{"formula": "non-crystalline Ga-Zn oxide of metal composition Ga:Zn = 5:1", "case": "Ga atom (with a share of the trapped electrons; neighbours O at 1.86, 1.88 and 1.93 Å; nearest metal Ga at 2.45 Å; 1.53 Å from the defect) at an O vacancy (charge 0; the missing O was bonded to 3 Ga; nearest metals Ga at 1.5 Å, Ga at 1.9 Å, Ga at 2.5 Å, Ga at 3.1 Å and Ga at 3.5 Å)", "xc": "r²SCAN", "remark": "a learned potential made the glass", "excess s-electron population in the atomic sphere over that of the same atom in the absence of the defect": 0.08}
{"formula": "P42/nmc HfO2 containing 6.25 cation% Al, 3.12 cation% Ce and compensating vacancies on 1.56% of O sites", "case": "no applied stress, one SQS realization with cell contents Hf29Al2CeO63", "xc": "r²SCAN", "remark": "not checked against measurements; the tetragonal cell is distorted, and is tetragonal only on average", "mean electronic dielectric constant": 4.66}
{"formula": "densified amorphous SiO2", "case": "one N2 molecule", "xc": "r2SCAN+rVV10", "remark": "not checked against measurements; the glass is a bond-switching model", "solution energy at the most stable site (relative to the free gas, negative if bound, median of 5 cells) [eV]": -0.02, "incorporation energy with zero-point correction at the most stable site (from the free gas, negative if exothermic, median over 5 cells) [eV]": 0.03}
{"formula": "amorphous HfO2 with 6.7 F per nm²", "case": "top Hf atom (originally bonded to 5 F and 1 O) carrying 1 Me2amd (the surface has 1 F fewer; Me2amd = N,N'-dimethylacetamidinate), 1.19 nm² cell", "xc": "r2SCAN+rVV10", "remark": "one patch of a glass that a learned potential made; the surface is metastable, as it has a lower form", "atoms-in-molecules (AIM) Bader charge of Hf [e]": 2.77, "Q_Bader(ligands, total) [e]": -0.54, "outward movement of the Hf atom [Å]": 0.20, "shortest hafnium–surface bond length [Å]": 2.01, "number of remaining Hf–surface bonds": 4}
{"formula": "gas-phase abstraction from TaF5 by CH3 to form TaF4 and CH3F", "xc": "transition-state theory with Eckart tunneling on PW6B95-D3(BJ)//ωB97X-D3(BJ)", "remark": "not checked against measurements; strong spin-orbit coupling is left out", "log₁₀ of the second-order rate constant (cm³ molecule⁻¹ s⁻¹) in the infinite-pressure limit at 100 °C": -29.9, "log₁₀ of the second-order rate constant (cm³ molecule⁻¹ s⁻¹) in the infinite-pressure limit at 200 °C": -26.2, "log₁₀ of the second-order rate constant (cm³ molecule⁻¹ s⁻¹) in the infinite-pressure limit at 300 °C": -23.7, "log₁₀ of the second-order rate constant (cm³ molecule⁻¹ s⁻¹) in the infinite-pressure limit at 400 °C": -22.0}
{"formula": "cubic diamond (carbon)", "case": "complex of a substitutional nitrogen atom and a substitutional nitrogen atom (N_{C}–N_{C}), lowest-energy structure taken separately for each charge", "xc": "HSE06", "defect relaxation volume in charge state +1 at EF = E_VBM [Å^3]": 0.9, "ΔV_rel (q = +1, EF = EC) [Å^3]": 1.7, "change in formation energy per unit tensile biaxial strain in the (001) plane for charge state +1 with the Fermi level at the valence band maximum [meV/%]": -45, "dE_f/dε for uniaxial stress ∥ [110] (ε > 0 in tension, q = +1, EF = E_VBM, min. over orientations) [meV/%]": -106, "strain coefficient of the formation energy (tension positive) for uniaxial loading along [110] with free lateral relaxation, most positive over orientations, charge +1, Fermi level at EV [meV/%]": 62}
{"formula": "bare NiSi(010), in the setting Pnma, whose b is the shortest axis", "case": "surface Si atom (bonded to 4 Ni and Si, and to Si of the adsorbate; 0.1 Å above the adsorbate-free surface's top heavy atom) beside reacted SiF4 (split into F3Si (on Si) and F (on Si)), coverage 0.89 per nm²", "xc": "r2SCAN ΔSCF on r2SCAN+rVV10 geometries", "remark": "its lab check passed, but had no case like this; the thin slab distorts; the surface is metastable, as it has a lower form; other products may be lower", "Si 2p3/2 binding energy (referenced to the Fermi level, calibrated to one measured line) [eV]": 99.04, "XPS chemical shift of Si 2p3/2 from the substrate component [eV]": -0.52, "initial-state component of the Si 2p3/2 binding energy shift with respect to the substrate line [eV]": -0.57, "Si 2p3/2 core-level shift from the substrate line (final-state part only) [eV]": 0.05}
{"formula": "bare (0001)-oriented cobalt surface", "case": "ordered monolayer of the carboxylic acid C7H6O2 (R-COOH → RCOO* + ½ H2, R = phenyl), 3.81 molecules/nm², 2 per cell", "xc": "BEEF-vdW on rev-vdW-DF2 geometries", "remark": "not checked against measurements; uncertain by about 0.2 μB", "m_spin(coated FM slab) − m_spin(uncoated FM slab) [μB per molecule]": 0.0}
{"formula": "NiSc", "sg": "Pm-3m, cubic", "xc": "TASK", "remark": "not checked against measurements", "spin-summed Fermi surface area [Å⁻²]": 42.6, "⟨vF⟩ [×10⁵ m/s]": 6.86, "electronic density of states at the Fermi energy, N(EF) [states/(eV atom)]": 0.607}
{"formula": "the gas-phase dissociation EtCOOH → CH3CH2CO2 + H", "case": "parent molecule: propionic acid", "xc": "B2GP-PLYP-D3(BJ)//ωB97X-D3(BJ)", "remark": "not checked against measurements", "bond strength (BDE, 0 K) [eV]": 4.63}
{"formula": "Cu (111), bare", "case": "reaction HfCp(NMe2)3 → Hf(C5H5)(NMe2)2* + NMe2* (HfCp(NMe2)3 = (cyclopentadienyl)tris(dimethylamido)hafnium) at a full inhibitor layer of acetylacetone (enol) (bound by Hacac → C5H7O2* + ½ H2; 2.7 per nm²), less one molecule per cell,, in-plane cell area 1.48 nm², pressure of the gas 10 Pa", "xc": "transition-state theory on optB88-vdW//r2SCAN+rVV10", "remark": "not checked against measurements; an unconfirmed saddle; the inhibitors move aside, over an unknown barrier; with estimated vibrations", "common logarithm of the forward reaction rate coefficient (per second, from the adsorbed state) at 250 °C": -4.0}
{"formula": "anatase TiO2", "sg": "I41/amd", "case": "Co on Ti's site, in its lowest form at each charge", "xc": "HSE06", "remark": "the supercell may bias an open shell's anisotropy; not checked against measurements", "shift of the defect formation energy on -1.5% hydrostatic volume change, q = -2, Fermi level pinned at the valence band maximum [meV]": 79, "change in defect formation energy at -2% biaxial strain in the (001) plane for charge state -2, with the Fermi level at the VBM [meV]": 349, "ΔE_form (-1% strain, uniaxial stress ∥ [100], q = -2, EF at VBM, most stable orientation) [meV]": 76}